First-principles data

| Compound | Case | Method | Remark | Result |
|---|---|---|---|---|
| transition state in the aqueous cleavage of the Al-O bond of [AlF2(H2O)3-OH2]⁺ by water | 3 further explicit waters, in pure water, water exchange; at this point: Al-O breaks | B3LYP-D4/C-PCM | - | Al-O distance (bond to the leaving group) 2.917 Å; magnitude of the imaginary frequency 79 cm-1 |
| bare TiN(100) | reaction C4H12NSi* + H2O → C4H13NOSi + H* at a full inhibitor layer of bis(dimethylamino)dimethylsilane (bound by SiMe2(NMe2)2 → SiC4H12N* + C2H6N*; 1.1 per nm²), 1.78 nm² cell, gas at 10 Pa | transition-state theory on optB88-vdW//r²SCAN+rVV10 | r2SCAN+rVV10 missed its lab check on layers' densities and losses; from a constrained structure, not a true saddle; its electronic state is in doubt; with estimated vibrations | log10 of the net rate per site in s⁻¹, ignoring competing reactions (150 °C) -18.3; log10 of the net rate per site in s⁻¹, ignoring competing reactions (250 °C) -14.2; log10 of the net rate per site in s⁻¹, ignoring competing reactions (350 °C) -11.4; log10 of the net rate per site in s⁻¹, ignoring competing reactions (450 °C) -9.3 |